{"formula": "film of tetragonal TiAl(101) on hexagonal perovskite Ba5Nb4O15(0001)", "xc": "r²SCAN+rVV10", "remark": "this method failed a lab check: work of separation", "work of separation [J/m²]": 1.28}
{"formula": "C2/m CuAl(11-2) on Fm-3m ThSe(100)", "xc": "r²SCAN+rVV10", "work of separation [J/m²]": 1.53, "shortest distance across [Å]": 2.43, "contact potential [eV]": 1.66}
{"formula": "Cmcm ZrSi2(010) on Fm-3m ZrO2(111)", "xc": "r²SCAN+rVV10", "remark": "this method failed a lab check: work of separation", "work of separation [J/m²]": 1.64}
{"formula": "film of anti-ThCr2Si2-type Gd2BiO2(001) on hexagonal Nb2AlC(0001)", "xc": "r²SCAN+rVV10", "work of separation [J/m²]": 3.29, "shortest distance across [Å]": 2.80, "contact potential [eV]": 0.296}
{"formula": "film of hexagonal MgB2(10-11) on orthorhombic TiSi(110)", "xc": "r²SCAN+rVV10", "work of separation [J/m²]": 2.33, "shortest distance across [Å]": 1.97, "contact potential [eV]": -0.516}
{"formula": "film of cubic Cu3TaS4(110) on tetragonal CuInS2(110)", "xc": "r²SCAN+rVV10", "work of separation [J/m²]": 0.659, "shortest distance across [Å]": 2.21, "interface dipole [eV]": -0.115}
{"formula": "film of orthorhombic Bi2GeO5(100) on CsCl-type TlCl(100)", "xc": "r²SCAN+rVV10", "work of separation [J/m²]": 0.300, "shortest distance across [Å]": 2.74, "interface dipole [eV]": 0.514}
{"formula": "film of orthorhombic MoO3(100) on tetragonal Ba4Sb2O(001)", "xc": "r²SCAN+rVV10", "work of separation [J/m²]": 1.43, "shortest distance across [Å]": 2.82, "interface dipole [eV]": 3.14}
{"formula": "film of tetragonal InGaP2(112) [zincblende (110)] on monoclinic La2Si2O7(011)", "xc": "r²SCAN+rVV10", "work of separation [J/m²]": 0.714, "shortest distance across [Å]": 2.16, "interface dipole [eV]": 2.18}
{"formula": "I4/mcm TlInTe2(110) on Fd-3m Ge(111)", "xc": "r²SCAN+rVV10", "work of separation [J/m²]": 0.719, "shortest distance across [Å]": 2.80, "interface dipole [eV]": -1.42}
{"formula": "film of fcc Pt(111) on MAX-phase V2GaC(0001)", "xc": "r²SCAN+rVV10", "work of separation [J/m²]": 6.74, "shortest distance across [Å]": 2.62, "contact potential [eV]": 0.826}
{"formula": "film of cubic CaS(100) on tetragonal BaTe3(100), coincidence cell 2", "xc": "r²SCAN+rVV10", "work of separation [J/m²]": 0.296, "shortest distance across [Å]": 3.18, "interface dipole [eV]": -0.273}
{"formula": "film of 1:2 ordered perovskite Ba3MgNb2O9(11-20) on cubic HfO2(110)", "xc": "r²SCAN+rVV10", "work of separation [J/m²]": 1.64, "shortest distance across [Å]": 1.99, "interface dipole [eV]": 0.447}
{"formula": "film of body-centered tetragonal In(101) on bcc Ta(110), coincidence cell 3", "xc": "r²SCAN+rVV10", "work of separation [J/m²]": 2.72, "shortest distance across [Å]": 2.87, "contact potential [eV]": -0.918}
{"formula": "film of hexagonal AuSn(0001) on hexagonal Hf(0001), coincidence cell 2", "xc": "r²SCAN+rVV10", "work of separation [J/m²]": 3.06, "shortest distance across [Å]": 2.74, "contact potential [eV]": -0.273}
{"formula": "film of tetragonal SnO(001) on cubic CsF(100)", "xc": "r²SCAN+rVV10", "work of separation [J/m²]": 0.161, "shortest distance across [Å]": 4.01, "interface dipole [eV]": 0.224}
{"formula": "Hf(0001)/Hf-terminated SrHfO3(010)", "xc": "r²SCAN+rVV10", "remark": "this method failed a lab check: a work of adhesion's change between two substrates", "work of separation [J/m²]": 1.92, "work of adhesion (at most twice the metal's surface energy) [J/m²]": 1.92, "contact angle [degrees]": 96.5}
{"formula": "Ca(111)/W-terminated WC(0001)", "xc": "r²SCAN+rVV10", "work of separation [J/m²]": 2.21, "work of adhesion (at most twice the metal's surface energy) [J/m²]": 1.12, "contact angle [degrees]": 0, "spacing [Å]": 2.84}
{"formula": "film of fcc Au(100) on PbFCl-type LaSF(001)", "xc": "r²SCAN+rVV10", "remark": "this method failed a lab check: work of separation", "work of separation [J/m²]": 1.02}
{"formula": "film of orthorhombic BaZnF4(110) on orthorhombic GeSe(100)", "xc": "r²SCAN+rVV10", "work of separation [J/m²]": 0.263, "shortest distance across [Å]": 2.54, "interface dipole [eV]": 0.343}
{"formula": "Pnnm In4Se3(010) on Pnma SrSnO3(010)", "xc": "r²SCAN+rVV10", "work of separation [J/m²]": 0.566, "shortest distance across [Å]": 2.32, "interface dipole [eV]": 0.830}
{"formula": "film of fcc Ni(100) on L10 MnPt(001)", "xc": "r²SCAN+rVV10", "work of separation [J/m²]": 4.02, "shortest distance across [Å]": 2.36, "contact potential [eV]": 0.518}
{"formula": "film of orthorhombic PbBr2(001) on cubic HfO2(111)", "xc": "r²SCAN+rVV10", "work of separation [J/m²]": 0.372, "shortest distance across [Å]": 2.36, "interface dipole [eV]": -0.0107}
{"formula": "P63/mmc Ti2GaN(0001) on P-3m1 La2O2S(0001)", "xc": "r²SCAN+rVV10", "remark": "this method failed a lab check: work of separation", "work of separation [J/m²]": 2.24}
{"formula": "film of orthorhombic CaAg(010) on tetragonal MnIr(110)", "xc": "r²SCAN+rVV10", "work of separation [J/m²]": 2.46, "shortest distance across [Å]": 2.69, "contact potential [eV]": -2.03}
{"formula": "Cr(110) on Mo2C(111) (ζ-Fe2N structure)", "xc": "r²SCAN+rVV10", "work of separation [J/m²]": 3.57, "work of adhesion (at most twice the metal's surface energy) [J/m²]": 3.57, "contact angle [degrees]": 82.0, "spacing [Å]": 1.22}
{"formula": "film of tetragonal Cu2ZnGeS4(110) on cubic Cu3NbS4(110), coincidence cell 3", "xc": "r²SCAN+rVV10", "work of separation [J/m²]": 0.943, "shortest distance across [Å]": 2.22}
{"formula": "Pnnm FeSe2(101) on P-3m1 SrZn2As2(10-11)", "xc": "r²SCAN+rVV10", "work of separation [J/m²]": 0.572, "shortest distance across [Å]": 2.57, "interface dipole [eV]": 0.551}
{"formula": "film of β-BeO2H2(001) on cubic PbSe(110), coincidence cell 3", "xc": "r²SCAN+rVV10", "work of separation [J/m²]": 0.424, "shortest distance across [Å]": 2.30, "interface dipole [eV]": 0.0324}
{"formula": "film of tetragonal HfSiS(001) on orthorhombic TlF3(010)", "xc": "r²SCAN+rVV10", "remark": "this method failed a lab check: work of separation", "work of separation [J/m²]": 1.57}
{"formula": "film of δ-Ni2Si(001) on cubic ZrO2(110)", "xc": "r²SCAN+rVV10", "remark": "this method failed a lab check: work of separation", "work of separation [J/m²]": 2.55}
{"formula": "Fm-3m NbN(100) on P4/mmm FePt(001)", "xc": "r²SCAN+rVV10", "work of separation [J/m²]": 2.86, "shortest distance across [Å]": 2.48, "contact potential [eV]": -1.99}